Computed values

At the DFT (r2SCAN) level, interstitial H near the GeO₂/Ge(110) interface (1.3 Å into the amorphous GeO2 from interface 2, bonded to 1 O at charge +1, bonded to 1 O at charge -1, Fermi level at the VBM of Ge, against H2 molecules) (remark: one site in one model; its rebonding leaves an atom further out short of a bond; the H stays a proton, with its electrons on the stack's own atoms; not checked against measurements) shows a formation energy of the 0 charge state of 0.73 eV.

According to DD-PBE0, V_O in a-Al-Sn-Zn-O (Al:Sn:Zn = 1:2:4) (averaged over sites, E_F = CBM, ½O₂ reference) (remark: a learned potential made the glass; not checked against measurements) has an energy required to form the defect in charge state +2 of 4.79 eV and an energy required to form the defect in charge state 0 of 3.34 eV.

According to r2SCAN+rVV10//rev-vdW-DF2, cyclo[C(CCH2)CCHCHCH] adsorbed on Co/Si-terminated CoSi2(110) (remark: the same calculation in rev-vdW-DF2 missed its lab check) has a formation energy relative to CH₄(g) and H₂(g) of 8.30 eV.

At the DFT (r2SCAN) level, O interstitial in amorphous In-Zn-O (In:Zn = 2:1) (at a site where it rests at charge 0 as a peroxide ion, with O bonded to In at 2.26 Å, In at 2.31 Å, In at 2.34 Å, and O bonded to In at 2.22 Å, In at 2.33 Å, Zn at 2.47 Å, Fermi level at the conduction band minimum, against ½O2) (remark: a learned potential made the glass; not checked against measurements, and a related check on crystals missed; a single hole may be bound too weakly; one site in one model; includes a lasting rearrangement of the glass) shows an energy required to form the defect in charge state -1 of -0.08 eV.

According to RPBE//rev-vdW-DF2, atomic hydrogen adsorbed on the Ir(111) surface at a cyclopentadienyl precoverage of 1.9 nm⁻² (A = 1.61 nm²) (remark: the same calculation in rev-vdW-DF2 missed its lab check on clean surfaces; the layer has a lower arrangement that the search missed) has a formation energy relative to H₂(g) of -0.35 eV.

At the rev-vdW-DF2 level, Rh(100) with adsorbed CCHCHCHCO (remark: this method missed its lab check) shows a formation energy referenced to gas-phase CH₄, H₂O and H₂ of 4.73 eV.

At the RPBE//rev-vdW-DF2 level, SiCl on the Si-terminated tetragonal WSi₂(112) surface at an initial O coverage of 12.1 atoms/nm² (A = 1.24 nm²) (remark: the same calculation in rev-vdW-DF2 missed its lab check on clean surfaces; the surface itself rearranges; the layer rearranges into a higher form than its reference, and a lower one may exist; an adsorbed state may be short-lived; may include a further rebuilding of the surface) shows a formation energy referenced to gas-phase SiH₄, HCl and H₂ of 0.05 eV and a change in adsorption energy relative to the clean surface (positive = weaker binding) of 0.70 eV.

At the DFT (r2SCAN) level, near-interfacial O_i defect in an a-HfO₂/a-Al₂O₃ stack (interface 1, 5.5 Å into a-Al₂O₃, charge +1: bonded to 1 Al + 1 O, charge -2: bonded to 3 Al, E_F at VBM of a-HfO₂, against gas-phase O₂ molecules) (remark: one site in one model; not checked against measurements) shows a formation energy of the 0 charge state of 1.24 eV and a formation energy of the -1 charge state of 2.02 eV.

According to RPBE//rev-vdW-DF2, CH3O adsorbed on Ru(0001) precovered with 1.9 chd per nm² (1.59 nm² cell, chd: 1,3-cyclohexadiene) (remark: the same calculation in rev-vdW-DF2 missed its lab check on clean surfaces) has a formation energy referenced to gas-phase CH₄, H₂O and H₂ of 1.43 eV.

At the HISS level, an O vacancy near the interface of Hf0.5Zr0.5O2/SiO2 on Si(001) (2.6 Å into the amorphous SiO2 from interface 4, the lower (001) face of Si against SiO2, at a site bonded to 2 Si, Fermi level at the VBM of Si, against O2 molecules) (remark: one site in one model; not converged with the cell's size; not checked against measurements) shows a formation energy of the +1 charge state of 6.79 eV.

At the rev-vdW-DF2 level, Ru(CO)2 adsorbed on Ru/Si-terminated CsCl-type RuSi(110) precovered with 8.2 SiCl per nm² (A = 0.97 nm²) (remark: this method missed its lab check on clean surfaces; the surface itself rearranges; the layer rearranges into a higher form than its reference, and a lower one may exist; the layer has a lower arrangement that the search missed; the search may have missed a lower arrangement of the layer; the layer is metastable) shows a formation energy w.r.t. Ru(s) + CH₄(g) + H₂O(g) + H₂(g) of 3.85 eV and a change in adsorption energy relative to the clean surface (positive = weaker binding) of 0.72 eV.

At the HISS level, an O vacancy near the interface of HfO2/SiO2 on Si(110) (1.2 Å into the amorphous SiO2 from interface 1, the upper (110) face of Si against SiO2, at a site bonded to 2 Si, Fermi level at the VBM of Si, against O2 molecules) (remark: one site in one model; not converged with the cell's size; not checked against measurements) shows a formation energy of the +1 charge state of 6.29 eV.

According to hybrid DFT (HSE06), substitutional C on the Si site near the SiO₂/4H-SiC(112̄0) interface (2.0 Å into the amorphous SiO2 from interface 2, at a site bonded to 1 C + 3 O, Fermi level at the VBM of 4H-SiC, against graphite and Si) (remark: one site in one model; not converged with the cell's size; not checked against measurements) has a formation energy of the -2 charge state of 12.89 eV.

According to DFT (r2SCAN), interstitial oxygen in amorphous In₂O₃ (site hosting a peroxide (O–O) dimer at q = 0, O neighbours In at 2.17, 2.46, 2.46 Å and O neighbours In at 2.12, 2.22 Å, n-type limit with E_F at the CBM, O chemical potential from ½O₂) (remark: a learned potential made the glass; not checked against measurements, and a related check on crystals missed; a single hole may be bound too weakly; one site in one model; may include the glass's own relaxation) has an energy required to form the defect in charge state -1 of 0.19 eV.

At the RPBE//rev-vdW-DF2 level, Pt(111) with adsorbed CH₃N(CH)CH₂ (remark: the same calculation in rev-vdW-DF2 missed its lab check) shows a formation energy referenced to gas-phase CH₄, NH₃ and H₂ of 3.64 eV.

At the optB88-vdW//rev-vdW-DF2 level, surface-bound CH₃C(CH₂)NCHCHN on aluminum-terminated NiAl(100) (remark: the same calculation in rev-vdW-DF2 missed its lab check) shows a formation energy referenced to gas-phase CH₄, NH₃ and H₂ of 2.83 eV.